Computed values

hydroxylated α-Al2O3(0001) slab carrying 15.3 bridging OH groups per square nanometer of surface, surface O atom (bonded to H and 2 Al, and to Zn of the adsorbate; donating 2 H bonds to O; level with the adsorbate-free surface's top heavy atom) beside intact adsorbed ZnMe2, adsorbate coverage of 0.73 per nm²; r2SCAN+rVV10; d_O-H 0.98 Å; shortest O–Al bond 1.85 Å; max. O-Al bond distance 2.00 Å; bond length between surface O and adsorbate Zn 2.17 Å; H-to-acceptor separation in the shortest hydrogen bond donated to oxygen 2.06 Å
(101) face of alpha-cristobalite SiO2 carrying 4.9 hydroxyls per square nanometre as single silanols, surface O atom (bonded to H and Si, and to Al of the adsorbate; donating an H bond to O; 0.1 Å below the adsorbate-free surface's top heavy atom) beside intact adsorbed AlBr3, adsorbate coverage of 0.61 per nm²; r2SCAN+rVV10; d_O-H 0.99 Å; d_O-Si 1.70 Å; bond length between surface O and adsorbate Al 1.87 Å; hydrogen-bond distance from the donated H to the O acceptor 1.91 Å
a-InGaZnO4 (6.9 OH/nm²), surface O atom (bonded to H and In, and to Al of the adsorbate; donating an H bond to O; 0.2 Å above the adsorbate-free surface's top heavy atom) beside reacted AlMe3 (split into C2H6Al (on O) and CH3 (on Ga)), adsorbate coverage of 0.86 per nm²; r2SCAN+rVV10 (remark: one small patch, and a learned potential made the glass; the surface is metastable, as it has a lower form; other products may be lower); d_O-H 0.97 Å; d_O-In 2.14 Å; bond length between surface O and adsorbate Al 1.86 Å; hydrogen-bond distance from the donated H to the O acceptor 2.24 Å
a-HfO2 (6.7 OH/nm²), surface O atom (bonded to H and Hf, and to Mo of the adsorbate; 1.9 Å below the adsorbate-free surface's top heavy atom) beside intact adsorbed MoO2Cl2, adsorbate coverage of 0.84 per nm²; r2SCAN+rVV10 (remark: one small patch, and a learned potential made the glass); d_O-H 0.96 Å; d_O-Hf 2.22 Å; bond length between surface O and adsorbate Mo 2.07 Å